crystal, symmetry, system, method, remark, result
LaScZn2, P4/mmm, -, BEEF-vdW, without LO-TO splitting, highest Γ-point phonon frequency 183 1/cm
La4Se3Sn, I4/mmm, -, MACE-MPA-0 (machine-learned potential), -, K0 60 GPa
D019 Ti3In, P63/mmc, -, PBEsol, -, E_form -0.17 eV/atom
CaF2MgS, P4mm, in the unit cell of SrMgSF2, r2SCAN, -, calculated minimum vertical band gap 3.793 eV
YScInN3, Imm2, -, PET-OMat-S (machine-learned potential), without LO-TO splitting, highest Γ-point phonon frequency 519 1/cm
HgSe3TeZn3, Pmm2, -, HISS, -, average electron effective mass 0.12 m_0
AlSnZr2, I4/mmm, -, PBEsol, -, K0 110 GPa
InNa2S3ScSe, Pm, -, AM05, -, average electron effective mass 0.40 m_0
F6SrTi, Fm-3m, -, SevenNet-0 (machine-learned potential), -, mean atomic volume 20.1 A^3/atom
AlCo2Sc2, Immm, -, MACE-MPA-0 (machine-learned potential), -, K0 105 GPa
AlTa, P4/nmm, in the unit cell of WAl, HSE12s+SOC, -, density of states N(E) averaged over approximately EF ± 0.2 eV 0.577 states/eV per atom; avg. Fermi velocity vF 5.190 10⁵ m/s
CaZn2In, Fm-3m, -, rSCAN, -, E_form -0.24 eV/atom
CsSrF3, R3c, on the lattice of CsBaF3, r2SCAN, -, average nearest-neighbor distance 2.652 Å; avg. NN distance at the Sr site (6 neighbors) 2.498 Å
B2CoMn3, Fmm2, -, PBEsol+DMFT, -, largest paramagnetic-state d-shell local moment at long times 1.527 μB; largest unscreened (instantaneous) d-shell local moment 2.433 μB; ratio of the quasiparticle effective mass to the band mass 2.404
HfMgO3, R-3, -, MACE-MPA-0 (machine-learned potential), -, Voigt–Reuss–Hill shear modulus 73.58 GPa; Young's modulus (Voigt–Reuss–Hill average) 188.5 GPa; elastic stiffness c11 276.0 GPa; elastic stiffness c12 114.4 GPa; elastic stiffness c13 76.84 GPa; elastic stiffness c33 218.5 GPa
ordered Cd0.5Mg0.5O, P6_3/mmc, -, PBEsol, without LO-TO splitting, highest Γ-point phonon frequency 821 1/cm